Simulation summary

r2SCAN+rVV10 gives the reaction Ti-O + NH3 → Ti-NH2 + H-O of one molecule with one Ti-O bond in a-TiO2 (reaction product for a single bond of length 1.92 Å selected for low TS energy, target Ti bound to 5 O, departing O bound to 3 Ti at 105° and 114° from the bond) (remark: a learned potential made the glass; other bonds change too; the attacked bond doesn't fully break) a r(Ti_attacked–O_leaving) of 2.06 angstrom, a Ti–N distance (attacked atom to the molecule's N) of 2.09 angstrom, a N(molecule)–H(transferred) distance of 2.45 angstrom and a separation between the departing oxygen and the hydrogen being transferred of 1.02 angstrom.
r²SCAN predicts that B at an interstitial site (B_i) in monoclinic HfO2 (P21/c, monoclinic) (N↑ − N↓ equivalent to 0 μB at q = +3 and 1 μB at q = +2, higher-lying local minimum at q = +2) (remark: one charge is never the lowest (negative U); such energies were too low in their lab check) has a vertical electron photoionization energy of the defect in charge state +2 of 1.43 eV.